Calculations on RbCuF₄ in P2₁/c, no. 14 with r2SCAN meta-GGA yield a minimum Cu–F interatomic distance of 1.77 Å and a minimum Rb–F interatomic distance of 2.88 Å. Calculations on LiY₄S₅ in I4/m, no. 87 with r2SCAN meta-GGA yield a minimum Li–S interatomic distance of 2.69 Å and a minimum Y–S interatomic distance of 2.73 Å. Calculations on CaIrIn in Pnma, no. 62 with r2SCAN meta-GGA yield a minimum Ir–In interatomic distance of 2.72 Å and a minimum Ca–Ir interatomic distance of 3.07 Å. Calculations on CuNb₂O₆ in C2/m, no. 12 with r2SCAN meta-GGA yield a minimum Nb–O interatomic distance of 1.79 Å and a minimum Cu–O interatomic distance of 1.88 Å.